{"compound": "otherwise H-terminated Si(110)", "system": "reaction Ge2H6(g) → GeH3* + GeH3* (dissociative adsorption) at two bonded surface atoms (bare Ge and bare Ge), 1.25 nm² slab cell", "method": "RPBE//r²SCAN+rVV10", "remark": "not checked against measurements", "binding energy before reaction (negative if bound) [eV]": 0.22, "energy of the product at the best site found, relative to the separated reactants [eV]": -0.90}
{"compound": "α-cristobalite SiO2(101) terminated by 4.9 non-geminal single silanol groups per nm²", "system": "reaction O-H* + SiH2I2 → O-SiH2I* + HI (first ligand exchange), 1.63 nm² slab cell", "method": "HSE06-D3(BJ)//r²SCAN+rVV10", "remark": "not checked against measurements", "binding energy before reaction (negative if bound) [eV]": -0.67, "reaction energy ΔE, separated reactants → separated products [eV]": -0.41, "energy of the separated products relative to the separated reactants, at the best site found [eV]": -0.48, "energy of reaction from isolated reactants to adsorbed products, before any product desorbs [eV]": -0.76, "desorption energy E_des (gaseous product) [eV]": 0.35}
{"compound": "bare monoclinic HfO2(-111)", "system": "reaction SiMe3Cl → SiMe3* + Cl* (dissociative adsorption), 1.31 nm² slab cell", "method": "ωB97M-V//r²SCAN+rVV10", "remark": "not checked against measurements", "binding energy before reaction (negative if bound) [eV]": -0.91, "reaction energy ΔE, separated reactants → product [eV]": -2.37}
{"compound": "H-covered Si(001)-2×1, strained by +3.0% in its plane", "system": "reaction Si3H8(g) + H* → SiH3* + Si2H6(g) (exchange with a surface group; the molecule's Si atom gives one of its own H atoms to the leaving group, and takes the surface's) at a surface Si atom, 2.51 nm² cell", "method": "RPBE//r²SCAN+rVV10", "remark": "not checked against measurements", "binding energy before reaction (negative if bound) [eV]": 0.41, "reaction energy ΔE, separated reactants → separated products [eV]": -0.08, "energy of reaction from isolated reactants to adsorbed products, before any product desorbs [eV]": 0.18, "desorption energy E_des (gaseous product) [eV]": -0.26}